Crystal & Symmetry & System & Theory & Remark & Result \\
\hline
TaNb2Co8Al & R3m & nonmagnetic calculation & GGA-PBEsol & - & density of states N(E) averaged over approximately E_F ± 0.4 eV 1.332 states/eV per atom; energy relative to the ferromagnetically initialized state 0.00 meV per Co atom \\
ZrCrGaC & P3m1 & - & GGA-PBEsol & - & density of states N(E) averaged over approximately E_F ± 0.4 eV 0.601 states/eV per atom; degree of spin polarisation around E_F 11.27 %; maximum site-projected spin moment 1.350 Bohr magnetons \\
Hf3Co6B3Si2Ge & Fmm2 & - & r²SCAN & - & density of states N(E) averaged over approximately E_F ± 0.4 eV 0.436 states/eV per atom \\
Fe3PtPdNi7 & Pmmm & shear strain of +3.6% between the [010] and [001] directions & r²SCAN & - & density of states N(E) averaged over approximately E_F ± 0.4 eV 0.687 states/eV per atom; degree of spin polarisation around E_F -55.56 %; maximum site-projected spin moment 3.288 Bohr magnetons; total energy per atom referenced to zero strain 6.469 meV/atom; σ_shear 4.854 GPa \\
AgNi8In3 & R3m & - & BEEF-vdW & - & density of states N(E) averaged over approximately E_F ± 0.4 eV 1.080 states/eV per atom \\
W7Co6 & R-3m & - & DFT-LDA & - & density of states N(E) averaged over approximately E_F ± 0.4 eV 0.913 states/eV per atom \\
Pd2AlSn & P21/c & -2.4% [001] uniaxial strain & r²SCAN & - & density of states N(E) averaged over approximately E_F ± 0.4 eV 0.258 states/eV per atom; tension-positive uniaxial stress -2.605 GPa \\
HfRuGe & Pnma & (100)-plane biaxial strain: +1% & HSE & - & density of states N(E) averaged over approximately E_F ± 0.4 eV 0.174 states/eV per atom \\
In2AlSb3 & Cmcm & - & LDA+SOC & - & density of states N(E) averaged over approximately E_F ± 0.4 eV 0.429 states/eV per atom \\
Fe2Co5Ni5 & C2/m & (010)-plane biaxial strain: -0.5% & r²SCAN & - & density of states N(E) averaged over approximately E_F ± 0.4 eV 0.803 states/eV per atom; degree of spin polarisation around E_F -66.97 %; maximum site-projected spin moment 2.983 Bohr magnetons \\
HfWN2 & P-6 & - & LAK & - & density of states N(E) averaged over approximately E_F ± 0.4 eV 0.149 states/eV per atom \\
SrCuNiP2 & C2 & - & optPBE-vdW & - & density of states N(E) averaged over approximately E_F ± 0.4 eV 0.349 states/eV per atom \\
Nb2MoVS8 & Pmm2 & - & rVV10 & - & density of states N(E) averaged over approximately E_F ± 0.4 eV 0.488 states/eV per atom; maximum site-projected spin moment 1.021 Bohr magnetons \\
C12H12Br4CuN2 & P-1 & (100)-plane biaxial strain: +1.6% & rVV10 & doubtful: a missing or small moment may come from starting with too little spin, or none & density of states N(E) averaged over approximately E_F ± 0.4 eV 0.088 states/eV per atom \\
TiSn2PtTe8 & Cm & - & r2SCAN+rVV10 & - & density of states N(E) averaged over approximately E_F ± 0.4 eV 0.399 states/eV per atom \\
Ta8Nb2Pd & C2/m & +1.6% [010] uniaxial strain & LDA (VWN) & - & density of states N(E) averaged over approximately E_F ± 0.4 eV 0.994 states/eV per atom \\
VO2 & Pbcn & - & vdW-DF & - & density of states N(E) averaged over approximately E_F ± 0.4 eV 0.485 states/eV per atom; degree of spin polarisation around E_F 98.81 %; maximum site-projected spin moment 1.113 Bohr magnetons \\
Pt3Pb3Se5Te & P3m1 & - & DFT-LDA & - & density of states N(E) averaged over approximately E_F ± 0.4 eV 0.460 states/eV per atom \\
In6NSb5 & Pmm2 & - & r²SCAN & - & density of states N(E) averaged over approximately E_F ± 0.4 eV 0.122 states/eV per atom \\
VTi2Si3C6 & P3m1 & external pressure of 4 GPa & r²SCAN & - & density of states N(E) averaged over approximately E_F ± 0.4 eV 0.271 states/eV per atom \\
Ti6PdSn & P3 & - & HSEsol & - & density of states N(E) averaged over approximately E_F ± 0.4 eV 0.652 states/eV per atom \\
ordered Hf0.25Zr0.25Ti0.5Te2 & P2/m & -1.5% [100] uniaxial strain & rev-vdW-DF2 & - & density of states N(E) averaged over approximately E_F ± 0.4 eV 0.443 states/eV per atom; total energy per atom referenced to zero strain 1.568 meV/atom; tension-positive uniaxial stress -1.153 GPa \\
Au3Ag6In2 & C2/m & - & HSE & - & density of states N(E) averaged over approximately E_F ± 0.4 eV 0.238 states/eV per atom \\
Sc4GeTe3 & Pm-3m & Immm ordering, 50% unlike pairs & GGA-PBEsol & - & density of states N(E) averaged over approximately E_F ± 0.4 eV 0.474 states/eV per atom; total energy with respect to the Cmmm-ordered phase 61.31 meV/atom \\
InBi2Te4 & R-3m & R-3m ordering, 40% unlike pairs & rev-vdW-DF2 & - & density of states N(E) averaged over approximately E_F ± 0.4 eV 0.331 states/eV per atom \\
WCo12 & Im-3 & - & optB88-vdW & - & density of states N(E) averaged over approximately E_F ± 0.4 eV 1.368 states/eV per atom; degree of spin polarisation around E_F -37.17 %; maximum site-projected spin moment 1.299 Bohr magnetons \\
CaGaSn & P63/mmc & at 3 GPa & HSE & - & density of states N(E) averaged over approximately E_F ± 0.4 eV 0.111 states/eV per atom \\
V2Co4PtGeSi4 & I4mm & external pressure of 7.5 GPa & SOGGA & - & density of states N(E) averaged over approximately E_F ± 0.4 eV 0.690 states/eV per atom; degree of spin polarisation around E_F 7.68 %; maximum site-projected spin moment 0.405 Bohr magnetons \\
La8P4Se2S & C2/m & -2.4% [010] uniaxial strain & r²SCAN & - & density of states N(E) averaged over approximately E_F ± 0.4 eV 0.542 states/eV per atom; total energy per atom referenced to zero strain 8.324 meV/atom; tension-positive uniaxial stress -3.960 GPa \\
Ta2Sn3S6Se4 & P3m1 & - & HSE & - & density of states N(E) averaged over approximately E_F ± 0.4 eV 0.213 states/eV per atom \\
Mn5Al6 & Immm & - & r²SCAN & - & density of states N(E) averaged over approximately E_F ± 0.4 eV 0.463 states/eV per atom; degree of spin polarisation around E_F -32.64 %; maximum site-projected spin moment 3.156 Bohr magnetons \\
NiPtAg4Cu10 & Pm & +3% uniaxial strain along [001] & r²SCAN & - & density of states N(E) averaged over approximately E_F ± 0.4 eV 0.375 states/eV per atom; total energy per atom referenced to zero strain 6.231 meV/atom; tension-positive uniaxial stress 5.000 GPa \\